First-principles data

Q: What does DFT-PBEsol give for ordered Sn0.5Ge0.25Si0.25O2 (#82)?
A: The lowest Γ-point phonon frequency excluding acoustic modes (imaginary reported as negative) is 97.76 cm^-1, the average high-frequency dielectric constant is 4.806 and the long-wavelength index of refraction (isotropic average) is 2.192.